Simulation summary

1. FeNb₈ (space group No. 69): MEAM (force field) volume per atom 17 Å³/atom
2. TiFeCoSn (space group F-43m): r²SCAN+rVV10 (remark: doubtful) volume per atom 14 Å³/atom
3. Al₃Ni₂Ru₃Ti₂ (space group No. 12): MACE-MPA-0 (machine-learned potential) volume per atom 14 Å³/atom
4. Au₅V (space group No. 10): PBEsol volume per atom 17 Å³/atom
5. CoRuSi₂Sr₂ (space group No. 115): HSE06 volume per atom 24 Å³/atom
6. S₃Sc₈Se₂Te₅ (space group No. 1): PBEsol volume per atom 23 Å³/atom
7. AgAu₅Ga₈Sr₂ (space group No. 107): PBEsol volume per atom 20 Å³/atom
8. Cs₃RbS₈Sc₄ (space group No. 160): r²SCAN+rVV10 volume per atom 25 Å³/atom
9. La4PSe3 (space group I4/mmm): SevenNet-l3i5 (machine-learned potential) volume per atom 28 Å³/atom
10. BiI₆InRb₂ (space group No. 225): PBEsol volume per atom 47 Å³/atom
11. MoReS₄ (space group No. 59): r²SCAN+D3(BJ) volume per atom 18 Å³/atom
12. Ge₃Nb₄W (space group No. 140): r2SCAN volume per atom 16 Å³/atom